DFT (r2SCAN) predicts that an O atom (bonded to 1 In and 2 Ga; 3.95 Å from the defect) at an O vacancy (charge 0; the missing O was bonded to 1 In and 2 Zn; nearest metals Zn at 1.7 Å, Zn at 1.7 Å, In at 2.5 Å, Ga at 3.6 Å and Zn at 3.6 Å) in a-InGaZnO₄ obtained at a quenching rate of 270 K ps⁻¹ (remark: not checked against measurements; a learned potential made the glass; with the core hole its sign may differ) has an initial-state chemical shift of the O 1s binding energy from its mean in the defect-free film of -0.33 eV and an O 1s BE shift (initial state only, same atom, defective minus pristine) of -0.12 eV. DFT (r2SCAN) predicts that an O atom (bonded to 2 In and 1 Ga; 4.00 Å from the defect) at interstitial H (charge -1; as H on metal; nearest metals In at 1.9 Å, In at 1.9 Å, In at 2.9 Å, Zn at 3.3 Å and Ga at 3.4 Å) in amorphous 2:1:1 indium-gallium-zinc oxide (remark: not checked against measurements; a learned potential made the glass; usually not the lowest form at this charge; without the cell's charged background, about 0.2 eV higher per unit of positive charge; with the core hole its sign may differ) has an initial-state chemical shift of the O 1s binding energy from its mean in the defect-free film of 0.09 eV and an O 1s BE shift (initial state only, same atom, defective minus pristine) of -0.12 eV.